Q: What does RPBE give for the CuAl2-type iron distannide(101) surface?
A: The adsorption energy of OH calculated with the RPBE functional is 0.13 eV, the adsorption energy of OOH calculated with the RPBE functional is 3.41 eV and the RPBE adsorption energy difference (OH minus OOH) is -3.282 eV.

Task: estimate the RPBE result for the intermetallic Au₇CdAl₂(101) surface (P2₁, monoclinic) (slab: large).
Answer: adsorption energy of OH calculated with the RPBE functional -0.72 eV, adsorption energy of OOH calculated with the RPBE functional 3.01 eV and RPBE adsorption energy difference (OH minus OOH) -3.73 eV

Q: What does RPBE give for the Sr₂Pd₃Sb₂As(001) surface (Immm, orthorhombic)?
A: The adsorption energy of OH calculated with the RPBE functional is -1.16 eV.

Q: What does RPBE give for the (110) surface of scandium hafnium tantalum germanide (ScHf₄TaGe₄) (P4/m, tetragonal) (slab: large)?
A: The adsorption energy of OH calculated with the RPBE functional is -2.325 eV.

Task: estimate the RPBE result for the (0001) surface of chromium niobium sulfide (CrNb₄S₈) (P6₃/mmc, hexagonal) (slab: large).
Answer: adsorption energy of OH calculated with the RPBE functional -0.621 eV

Task: estimate the RPBE result for the Ta₂AlC MAX phase(0001) surface (P6₃/mmc, hexagonal) (slab: large).
Answer: adsorption energy of OH calculated with the RPBE functional -1.508 eV

Task: estimate the RPBE result for the (101̄1) surface of zirconium copper phosphide (ZrCu₂P₂) (P3̄m1, trigonal).
Answer: adsorption energy of OH calculated with the RPBE functional -0.46 eV, adsorption energy of atomic chlorine at the GGA-RPBE level -0.91 eV and RPBE adsorption energy of Cl relative to that of OH -0.446 eV

Q: What does RPBE give for the Heusler MgNi₂In(110) surface (Fm3̄m, cubic)?
A: The adsorption energy of OH calculated with the RPBE functional is -0.47 eV, the adsorption energy of atomic chlorine at the GGA-RPBE level is -1.27 eV and the RPBE adsorption energy of Cl relative to that of OH is -0.805 eV.

Q: What does RPBE give for the (100) surface of Nb2O2F3 (C2/c) (slab: large)?
A: The adsorption energy of OH calculated with the RPBE functional is -0.75 eV, the adsorption energy of H₂O calculated with the RPBE functional is -1.20 eV and the RPBE adsorption energy difference (OH minus H₂O) is 0.46 eV.

Task: estimate the RPBE result for the intermetallic Pd₃Au₂Bi(112̄0) surface (P3̄m1, trigonal).
Answer: adsorption energy of OH calculated with the RPBE functional 1.02 eV, adsorption energy of OOH calculated with the RPBE functional 4.26 eV and RPBE adsorption energy difference (OH minus OOH) -3.244 eV

Task: estimate the RPBE result for the (010) surface of barium manganese oxide (BaMn₃O₆) (C2/m, monoclinic).
Answer: adsorption energy of OH calculated with the RPBE functional 0.47 eV, adsorption energy of OOH calculated with the RPBE functional 3.66 eV and RPBE adsorption energy difference (OH minus OOH) -3.192 eV

Task: estimate the RPBE result for the TiGeSi(131) surface (Cmcm, orthorhombic) (slab: large).
Answer: adsorption energy of OH calculated with the RPBE functional -0.921 eV

Task: estimate the RPBE result for titanium silicide (Ti₃Si) (P6₃/mmc, hexagonal).
Answer: adsorption energy of OH calculated with the RPBE functional -2.29 eV, adsorption energy of atomic chlorine at the GGA-RPBE level -2.54 eV and RPBE adsorption energy of Cl relative to that of OH -0.255 eV

Task: estimate the RPBE result for the (001) surface of Ni3Sn4 (C2/m).
Answer: adsorption energy of OH calculated with the RPBE functional 0.13 eV, adsorption energy of atomic chlorine at the GGA-RPBE level -0.74 eV and RPBE adsorption energy of Cl relative to that of OH -0.863 eV

Q: What does RPBE give for the intermetallic Mn₄Fe₃Al(001) surface (Immm, orthorhombic)?
A: The adsorption energy of OH calculated with the RPBE functional is -0.91 eV.

Q: What does RPBE give for the (110) surface of Ta3Si (P42/n) (slab: large)?
A: The adsorption energy of OH calculated with the RPBE functional is -1.57 eV.